Computed values

## clean Mo(110) compared with amorphous SiO2 with an OH density of 4.1 nm⁻², initial uptake of tricarbonyl(trimethylenemethane)ruthenium after the inhibitor aniline (100 Pa; a full layer wherever it stays), partial pressure of the precursor: 10 Pa
transition-state theory on optB88-vdW//r2SCAN+rVV10 (no better than guessing on published processes) results
remark: r2SCAN+rVV10 missed its lab check on sticking probabilities; first steps on ideal surfaces, not a film's selectivity; one patch of a glass that a learned potential made; the limits are for a further step that takes 1 s or no time; the reference surface relaxed to a lower form; the slab has a lower form; this approach missed its lab check on selectivity; uptake on Mo(110) is rough
lower limit of log10 of the uptake-rate ratio Mo(110)/SiO2 at 150 °C: -12.8
lower limit of log10 of the uptake-rate ratio Mo(110)/SiO2 at 250 °C: -13.2
lower limit of log10 of the uptake-rate ratio Mo(110)/SiO2 at 350 °C: -13.3
upper bound for the uptake rate on Mo(110) relative to that on SiO2, as log10, at 150 °C: -10.8
upper bound for the uptake rate on Mo(110) relative to that on SiO2, as log10, at 250 °C: -6.9
upper bound for the uptake rate on Mo(110) relative to that on SiO2, as log10, at 350 °C: -3.9